crystal  system  method  remark  result
freestanding (110)-oriented nonpolar Pbcn ZrO2 thin film with a thickness of 3 cation layers  5.0 x 5.6 x 5.2 Å reference cell for hkl, uncovered surfaces  r2SCAN+rVV10  not checked against measurements; the Pbcn crystal isn't quite a minimum; it may have no barrier to the lower form; only metastable  mean cation Bader charge in cation layer 1 (counted from the surface, mean of both faces) 2.63 e; mean cation Bader charge in cation layer 2 (counted from the surface, mean of both faces) 2.69 e
unsupported (110) nanosheet comprising 8 cationic layers of orthorhombic Pca21-Hf0.5Zr0.5O2  bare slab in a 2×1 supercell, with c as the polar axis and Hf planes alternating with Zr planes  r2SCAN+rVV10  not checked against measurements  mean cation Bader charge in cation layer 1 (counted from the surface, mean of both faces) 2.58 e; mean cation Bader charge in cation layer 2 (counted from the surface, mean of both faces) 2.66 e; mean cation Bader charge in cation layer 3 (counted from the surface, mean of both faces) 2.67 e; mean cation Bader charge in cation layer 4 (counted from the surface, mean of both faces) 2.67 e
free-standing (101) slab of tetragonal (P42/nmc) HfO2 with 5 cation layers  ε∥ = -3% (biaxial), both faces clean, (hkl) in the 3.6 × 3.6 × 5.2 Å setting  r2SCAN+rVV10  not checked against measurements  mean cation Bader charge in cation layer 1 (counted from the surface, mean of both faces) 2.67 e; mean cation Bader charge in cation layer 2 (counted from the surface, mean of both faces) 2.68 e; mean cation Bader charge in cation layer 3 (counted from the surface, mean of both faces) 2.67 e